With DFT-HSE06, we obtain for BaSn2Te4Tl2 in C2/m a calculated minimum direct band gap of 1.161 eV.

Calculations on Ag2GeMoN4 in I-4 with DFT (LDA) yield a calculated minimum direct band gap of 0.892 eV.